Simulation summary

bare Mo(110) slab, Cl atom (bonded to Hf, and to 3 Mo of the surface; one of 2 alike) of intact adsorbed HfCp2Cl2, coverage 0.89 × 10¹⁴ cm⁻²
functional: r2SCAN ΔSCF on r2SCAN+rVV10 geometries
remark: its lab check passed, but had no case like this; at best metastable, as a reacted form is lower
core-level Cl 2p3/2 binding energy (from the Fermi level, calibrated to one measured line): 199.89 eV

single gas-phase pair of neutral W and Tl atoms, lowest unrestricted SCF solution located
functional: scalar-relativistic Hartree-Fock
remark: unlike r2SCAN's
net number of unpaired spins (2.2 Å apart): 7
net number of unpaired spins (2.4 Å apart): 7
net number of unpaired spins (2.6 Å apart): 7

gaseous WOCl4(NCMe)⁺, doublet, cation of: (acetonitrile)tetrachlorooxotungsten
functional: ωB97X-D3(BJ)
Hirshfeld charge on the W atom: 0.68 e
Hirshfeld charge on the O atom: -0.18 e
least positive Hirshfeld charge on one Cl atom: 0.02 e
most positive Hirshfeld charge on one Cl atom: 0.09 e
Hirshfeld charge on the acetonitrile ligand: 0.28 e
Hirshfeld spin population on the W atom: 0.01

CF3COOH adsorbed on H-terminated Si(100)-(2×1) with one H per dimer atom, coverage 0.85 per nm², reacted: 1 of its O on 1 Si, 1 of its C on 1 Si, inserted into a surface bond, and in the surface 1 Si-Si bond opened
functional: HSE06-D3//r2SCAN+rVV10
remark: not checked against measurements; other products may be lower
reactive adsorption energy from the gas (negative if exothermic): -0.98 eV